Simulation summary

Ni<sub>5</sub>Ge<sub>3</sub> (001)/hexagonal GaN (10-10) junction by r²SCAN+rVV10 → shortest distance across 1.95 Å, interface dipole 0.251 eV
Ag(001) on Sr-ended SrSnO3(010) (orthorhombic perovskite structure) by r²SCAN+rVV10 (remark: this method failed a lab check: a work of adhesion's change between two substrates) → work of separation 0.720 J/m², work of adhesion (at most twice the metal's surface energy) 0.724 J/m², contact angle 116 degrees
PtS2 on ZrS2 by r²SCAN+rVV10 with HSE06 band edges (remark: this method failed a lab check: barrier for holes) → hole barrier from the lower sheet into the upper -0.0711 eV
TlInSe<sub>2</sub> (100)/Ba<sub>2</sub>ZnN<sub>2</sub> (110) junction by r²SCAN+rVV10 → work of separation 0.520 J/m², shortest distance across 2.46 Å, interface dipole 1.61 eV
SnO (001)/SrSnO<sub>3</sub> (010) junction by r²SCAN+rVV10 → work of separation 0.846 J/m², shortest distance across 2.08 Å, interface dipole 0.336 eV
cubic CdS (110)/CdTe (110) junction by r²SCAN+rVV10 → work of separation 0.273 J/m², shortest distance across 2.54 Å, interface dipole 0.488 eV
PrH<sub>2</sub> (111)/GaP (111)B junction by r²SCAN+rVV10 (remark: this method failed a lab check: work of separation) → work of separation 2.12 J/m²
CuBr (100)/ZnCr<sub>2</sub>O<sub>4</sub> (100) interface by r²SCAN+rVV10 with HSE06 band edges → valence offset (film less substrate) 1.38 eV, conduction offset (film less substrate) -0.685 eV
rhombohedral InSe (0001)/SrMg<sub>2</sub>Sb<sub>2</sub> (0001) interface by r²SCAN+rVV10 with HSE06 band edges → valence offset (film less substrate) -1.35 eV, conduction offset (film less substrate) -1.52 eV
monolayer PbI2 on AuIn2(111) by r²SCAN+rVV10 with HSE06 band edges (remark: this method failed a lab check: a barrier's change between two contacts, against spectra) → hole barrier 2.61 eV
Fm-3m Ir(110) on R-3m Bi2Te3(0001) by r²SCAN+rVV10 → shortest distance across 2.61 Å, interface dipole 0.502 eV
Pnma BaI2(101) on Ia-3 In2O3(110) by r²SCAN+rVV10 with HSE06 band edges → valence offset (film less substrate) 0.708 eV, conduction offset (film less substrate) 2.00 eV